Calculated properties

## CoFe2 (Fmmm, orthorhombic)
MEAM (force field) results
cell volume per atom: 12 Å^3/atom

## GeSc2Te4, nanosheet
DFT-PBEsol results
electron affinity χ: 4.6 eV

## antifluorite GeMg2(311) surface, slab thickness = 9.6 Å
DFT-PBEsol results
theoretical electronic band gap: 0.0 eV
measured: bulk GeMg2 (antifluorite, Fm-3m): band gap = 0.54 eV (298 K, indirect)

## SSe3Ta3 (Cm, monoclinic)
DFT-PBE results
density of states within about 0.4 eV of the Fermi energy: 0.467 states/eV per atom